Computed values

The Si-Lu pair ($\mathrm{Si_{Hf}}$–$\mathrm{Lu_{Hf}}$) in monoclinic HfO$_2$ (space group P2$_1$/c) (0 charge state, S = 1/2, symmetry close to C1) was studied in DFT-HSE06 (remark: a lower, rearranged state exists), where its spin population summed over all Hf atoms equals -0.02 electrons, its spin population summed over all Lu atoms equals 0.00 electrons, its spin population summed over all O atoms equals 1.02 electrons and its spin population summed over all Si atoms equals 0.00 electrons.